Simulation summary

TASK gives substitutional Al on the Ga site near the a-SiO2/a-InGaZnO4 interface, model 2 (4.1 Å into the amorphous InGaZnO4 from interface 1) (remark: one site in one model; shallow levels aren't counted) a lowest-formation-energy charge state across the whole amorphous InGaZnO4 band gap of 0.00 e.
DFT-HSE06 gives H_i near the a-HfO2/a-InGaZnO4 interface (1.9 Å into the amorphous InGaZnO4 from interface 1, bonded to 1 O at charge +1, bonded to 1 O at charge -1) (remark: one site in one model; shallow levels aren't counted; its depth differs with its charge) a lowest-formation-energy charge state across the whole amorphous InGaZnO4 band gap of 1 e.
HISS predicts that Ge on Ga's site with added H near the interface of amorphous Al2O3 on amorphous InGaZnO4 (2.2 Å into the amorphous InGaZnO4 from interface 1) (remark: one site in one model; shallow levels aren't counted) has a lowest-formation-energy charge state across the whole amorphous InGaZnO4 band gap of 2 e.